Calculated properties

## second intermediate in the aqueous cleavage of the Si-Si bond of SiH-Si at a corner of a ten-atom cage cut from silicon and capped with H, as on a (111) face (a cluster model of silicon) by OH⁻ with N(CH3)4⁺, 3 further explicit waters, etchant at 1 mol/L, its parts already together, associative path; at this point: with the bond broken and a new group on the center
ωB97M-V/SMD//B3LYP-D4 results
Wiberg bond index of the Si–Si bond to the leaving group: 0.36
IAO charge on the central Si atom: 0.59 e
intrinsic atomic orbital (IAO) charge of the departing silicon: -0.17 e
Wiberg bond index of the newly formed Si–O bond: 0.56

## first transition state in the aqueous oxidation of the Si-Si bond of Si(OH)3-SiH2F (a cluster model of silicon) by peracetic acid, 3 further explicit waters, etchant at 1 mol/L, multistep oxidation; at this point: Si-O forms and H transfer
ωB97M-V/SMD//B3LYP-D4 results
Wiberg bond index of the Si–Si bond to the leaving group: 0.86
IAO charge on the central Si atom: 1.52 e
intrinsic atomic orbital (IAO) charge of the departing silicon: 0.79 e

## first intermediate in the aqueous cleavage of the Si-Si bond of Si(OH)2-Si on an edge of a ten-atom cage cut from silicon and capped with H, as on a (100) face (a cluster model of silicon) by water (helped by NH3), 3 further explicit waters, etchant at 1 mol/L, associative path; at this point: adduct
ωB97M-V/SMD//B3LYP-D4 results
Wiberg bond index of the Si–Si bond to the leaving group: 0.84
IAO charge on the central Si atom: 1.26 e
intrinsic atomic orbital (IAO) charge of the departing silicon: -0.07 e

## second transition state in the aqueous oxidation of the Si-Si bond of SiH-Si at a corner of a ten-atom cage cut from silicon and capped with H, as on a (111) face (a cluster model of silicon) by ClO⁻, 3 further explicit waters, etchant at 1 mol/L, multistep oxidation; at this point: Si-O forms, Si-Si breaks and O-Cl breaks
ωB97M-V/SMD//B3LYP-D4 results
Wiberg bond index of the Si–Si bond to the leaving group: 0.77
IAO charge on the central Si atom: 0.00 e
intrinsic atomic orbital (IAO) charge of the departing silicon: 0.57 e
forming-bond Si–O Wiberg index: 0.12

## first intermediate in the aqueous cleavage of the Si-Si bond of Si(OH)3-SiF3 (a cluster model of silicon) by HF, 3 further explicit waters, etchant at 1 mol/L, associative path; at this point: adduct
ωB97M-V/SMD//B3LYP-D4 results
Wiberg bond index of the Si–Si bond to the leaving group: 0.71
IAO charge on the central Si atom: 1.61 e
intrinsic atomic orbital (IAO) charge of the departing silicon: 1.45 e
Wiberg bond index of the newly formed Si–F bond: 0.50